Calculated properties

TaN(0001) (θ phase), NH-terminated with every next-layer N site filled by NH, reaction N-H* + Ta(NtBu)(NEtMe)3 → N-Ta(NtBu)(NEtMe)2* + HNEtMe (first ligand exchange), 0.89 nm² supercell; rev-vdW-DF2//r2SCAN+rVV10 (remark: r2SCAN+rVV10 missed its lab check on barriers; a higher saddle may lie on the way; crowded by its periodic images; includes a rearrangement after desorption; its electronic state is in doubt); overall barrier (largest rise from any state to a later one, desorption included) 1.31 eV
a-SiO2 slab carrying 1.4 free OH per nm² of surface, etch step (*O)3Si(OH) + HF(g) + H2O(g) → (*O)2SiF(OH) + *OH + H2O(g) (HF breaking the Si-O back bond, with H2O as the proton's relay), initial d(Si-O) = 1.62, 1.63, 1.65, 1.66 Å at the reacting Si, 1.66 Å bond broken, cell area 1.45 nm²; HSE06-D3(BJ)//r2SCAN+rVV10 (remark: r2SCAN+rVV10 missed its lab check on barriers; one patch of a glass that a learned potential made; one site of one small amorphous model; other bonds change too; the surface is metastable, as it has a lower form); overall barrier (largest rise from any state to a later one, desorption included) 0.72 eV